Simulation summary

1. cubic SiAs2: r2SCAN, from the optical spectrum ħω_p (Drude) 3.07 eV
2. KScCr2O8 (C2/m, No. 12): DFT (r2SCAN) (remark: without LO-TO splitting) highest optical phonon frequency at Γ 1038 cm-1
3. LiSbO2 (C2/c, No. 15): DFT (r2SCAN) net magnetic moment μ 0.00 μB per atom
4. Mg2GeO4 (Imma, No. 74): DFT (r2SCAN) effective mass of electrons 0.35 m_e